| Compound | Space group | System | Functional | Remark | Result |
|---|---|---|---|---|---|
| Rb2ZnGe | Cmcm | neutral Rb interstitial, 32-atom cell | PBEsol | doubtful | cell spin magnetic moment 0.228 Bohr magnetons; maximum site-projected spin moment 0.005 Bohr magnetons |
| CsRbO | R3m, No. 160 | - | PBEsol | doubtful | static ε$_r$ 9.7 |
| Sc$_2$GaSn$_3$(1 0 1) surface | I4$_1$/amd, No. 141 | 8.2 Å film | LDA | doubtful: it includes the strain energy of another functional's geometry | surface energy 1.22 J m-2 |
| Ba$_6$Ni$_2$S$_7$O | C2, No. 5 | - | HSE06 | - | theoretical energy band gap 1.76 eV |
| GaAl4PAs4 | Cm | Te substituting for As (site 4 of 4), 1 in 16 | HSE06 | - | theoretical largest eigenvalue gap in the neighborhood of the Fermi level 1.936 eV; theoretical HOMO-LUMO gap 0.000 eV |
| Mg$_6$InAl | P4/mmm, No. 123 | - | r2SCAN | - | lattice constant a 4.411 angstrom; cell length c 8.834 angstrom |
| La3Ag2NiSn3 | P-62m | - | PBEsol | - | mean atomic volume 23.9 Å³/atom |
| WMoC$_2$(1 0 0) surface | Imm2, No. 44 | 5.8 Å film | HSE06 | - | vacuum work function 4.50 eV |
| K2ZnBr4 | P21/m | Cu substituting for Zn, 25% Cu | PBE0-1/3 | doubtful | theoretical largest eigenvalue gap in the neighborhood of the Fermi level 3.623 eV |
| Mg$_4$PdBi | - | thin (001)-oriented layer, about 10 Å thick (on the ordered crystal's own axes) | PBEsol | - | vacuum work function 3.73 eV |
| 2H-CuAlO2 | P63/mmc | Ti substituting for Al, 1 in 18 | r2SCAN+rVV10 | doubtful: the run may have ended in a false, metastable or unconverged electronic or spin state | energy of substitution 1.42 eV |
| HfSnPtSe$_6$ | Cm, No. 8 | - | MACE-MPA-0+D3(BJ) (machine-learned potential) | - | lowest q = 0 optical phonon frequency ν$_{opt}$ (minus sign if imaginary) 44.42 cm-1 |